DFT results

crystal, space group, system, theory, remark, "relaxation energy (charge -1, from the geometry of charge -2) [eV]"
monoclinic hafnium(IV) oxide, P21/c, "Co_i defect, net spin 0 μB at charge -1 and 1 μB at charge -2", r2SCAN, a lower electronic state was found; one charge is never the lowest (negative U); one charge would lose its carrier to a band; such values missed their lab check, 3.27